DFT results

According to r2SCAN + T-matrix, C-site Ta in 3C-silicon carbide (+3 charge state, Ta relaxes to an interstitial-like position next to the vacated site) (remark: not checked against measurements; the defect's scattering is probably a little low; a weak resonance can come from the cell's size) has a resonance frequency for phonon scattering of 3.5 THz. At the HSE06 (partly with r2SCAN force constants) + T-matrix level, a substitutional Hf dopant in carbon (Fd-3m) (uncharged) (remark: not checked against measurements; from a small supercell, whose images affect the defect strongly) shows a resonance frequency for phonon scattering of 3.8 THz.